Computed values

crystal, case, theory, remark, result
zinc oxide, "Pt atom occupying a Zn lattice site (Pt_Zn), charge +1, spin 1/2, about Cs symmetry, nucleus: Zn with 4 O at 1.96 to 1.97 Å, 3.51 Å from the atom with the most spin, mean of 2 alike", DD-PBE0 on HSE06 geometries, the isotropic part lacks core polarization, ⁶⁷Zn Fermi contact parameter a -1.10 MHz; axial hyperfine parameter b(⁶⁷Zn) (where A∥ = a + 2b) 0.70 MHz
the reaction CH3NCH2* → CH3NCH* + H* on Si-terminated IrSi(011) (axes b < a < c), -, harmonic transition-state theory on rev-vdW-DF2, this method missed its lab check on barriers, "log10(k_1/s⁻¹), forward step, T = 200 °C 10.3; log10(k_1/s⁻¹), forward step, T = 300 °C 10.7; log10(k_1/s⁻¹), forward step, T = 400 °C 11.1; lg(k_rev/s⁻¹) at 300 °C, site-normalised, unit coverages 7.5; log10 of the reaction probability per gas-surface collision at 300 °C 0.0"